Calculated properties

Y3Au7Ga4 (C2/m) by r2SCAN with the coupling to phonons → r2SCAN Sommerfeld coefficient 24.36 mJ/(mol K²)